DFT results

Crystal & Space group & System & Functional & Remark & Result \\
\hline
zinc-blende ZnTe & - & chlorine on the tellurium site, total spin moment of 1 μB in the 0 charge state and 0 μB in the -1 charge state & HSE06 + one-dimensional multiphonon theory & one charge is never the lowest (negative U); one vibration describes it poorly; other routes probably dominate; such values missed their lab check badly, and real capture can be far faster & hole capture cross section by direct multiphonon emission at room temperature for the defect in charge state -1 7.3e-23 cm²; hole capture cross section by direct multiphonon emission at 450 K for the defect in charge state -1 3.1e-21 cm²; nonradiative hole capture coefficient at room temperature, direct multiphonon emission, for a centre initially in charge state -1 1e-15 cm³/s; local Arrhenius activation energy of the cross-section for capturing a hole at charge -1, near 300 K 0.24 eV \\
monoclinic HfO2 & P21/c & interstitial Ni, net spin 0 μB at charge 0 and 1 μB at charge -1 & HSE06 + one-dimensional multiphonon theory & one charge is never the lowest (negative U); such values missed their lab check badly, and real capture can be far faster & direct multiphonon-emission cross section for conduction-band electron capture at room temperature, q = 0 8.2e-16 cm²; direct multiphonon-emission cross section for conduction-band electron capture at 150 K, q = 0 2.7e-16 cm²; direct multiphonon-emission cross section for conduction-band electron capture at 450 K, q = 0 1.6e-15 cm²; nonradiative electron capture coefficient at room temperature, direct multiphonon emission, for a center initially in charge state 0 7.7e-09 cm³/s; activation energy of the electron capture cross-section near 300 K, charge state 0 0.04 eV \\
4H-SiC & P6_3mc & defect pair of titanium on the silicon site and a vacancy on the silicon sublattice, Si_h–Si_k site pair, M(q = -2) = 2 μ_B, M(q = -3) = 1 μ_B & r²SCAN + one-dimensional multiphonon theory with HSE06 coupling & from an extrapolated curve; such values missed their lab check badly, and real capture can be far faster & direct multiphonon-emission cross section for conduction-band electron capture at room temperature, q = -2 1.6e-19 cm² \\
α-quartz SiO2 & P3_221 & defect pair of carbon on the silicon site and fluorine on the oxygen site, μ_tot(q = +1) = 0 μB, μ_tot(q = 0) = 1 μB, q = 0 in a metastable atomic configuration & r²SCAN + one-dimensional multiphonon theory with HSE06 coupling & the carrier changes its orbital on the way; from an extrapolated curve; other routes probably dominate; near or past the s-wave limit, so it only shows fast capture; such values missed their lab check badly, and real capture can be far faster & direct multiphonon-emission cross section for conduction-band electron capture at room temperature, q = +1 1.1e-13 cm² \\
wurtzite GaN & - & defect pair of magnesium on the gallium site and a vacancy on the gallium sublattice, μ_tot(q = 0) = 0 μB, μ_tot(q = -1) = 1 μB, q = -1 in a metastable atomic configuration & HSE06 + one-dimensional multiphonon theory & a lower electronic state was found; such values missed their lab check badly, and real capture can be far faster & direct multiphonon-emission cross section for conduction-band electron capture at room temperature, q = 0 4.3e-16 cm²; direct multiphonon-emission cross section for conduction-band electron capture at 150 K, q = 0 4.8e-16 cm²; direct multiphonon-emission cross section for conduction-band electron capture at 450 K, q = 0 4.2e-16 cm²; nonradiative electron capture coefficient at room temperature, direct multiphonon emission, for a center initially in charge state 0 1.1e-08 cm³/s; activation energy of the electron capture cross-section near 300 K, charge state 0 0.00 eV \\
beta-Ga2O3 & C2/m & defect pair of hafnium on the gallium site and a vacancy on the gallium sublattice, on Ga bonded to 4 O at 1.84 Å on average and Ga bonded to 4 O at 1.84 Å on average, magnetization 1 μB per cell at charge -1 and 0 μB per cell at charge -2, not the lowest-energy form at charge -2 & r²SCAN + one-dimensional multiphonon theory with HSE06 coupling & it has rearranged away from the named sites; one charge is never the lowest (negative U); the carrier moves to other atoms on the way, and a lower barrier may exist; the host also self-traps holes; other routes probably dominate; such values missed their lab check badly, and real capture can be far faster & hole capture cross section by direct multiphonon emission at room temperature for the defect in charge state -2 5.4e-15 cm² \\
wurtzite AlN & P6_3mc & iron on the aluminum site, total spin moment of 4 μB in the +1 charge state and 5 μB in the 0 charge state & HSE06 + one-dimensional multiphonon theory & near or past the s-wave limit, so it only shows fast capture; such values missed their lab check badly, and real capture can be far faster & hole capture cross section by direct multiphonon emission at room temperature for the defect in charge state 0 3.2e-14 cm²; hole capture cross section by direct multiphonon emission at 150 K for the defect in charge state 0 4.8e-14 cm²; hole capture cross section by direct multiphonon emission at 450 K for the defect in charge state 0 2.5e-14 cm²; nonradiative hole capture coefficient at room temperature, direct multiphonon emission, for a centre initially in charge state 0 3e-07 cm³/s; local Arrhenius activation energy of the cross-section for capturing a hole at charge 0, near 300 K -0.02 eV \\
alpha-Al2O3 & - & defect pair of carbon on the aluminum site and a vacancy on the oxygen sublattice, μ_tot(q = +3) = 0 μB, μ_tot(q = +2) = 1 μB, q = +3 in a metastable atomic configuration & DD-r²SCAN + one-dimensional multiphonon theory with HSE06 coupling & one charge is never the lowest (negative U); the carrier changes its orbital on the way; the repulsion is overstated; such values missed their lab check badly, and real capture can be far faster & hole capture cross section by direct multiphonon emission at room temperature for the defect in charge state +2 1.2e-23 cm² \\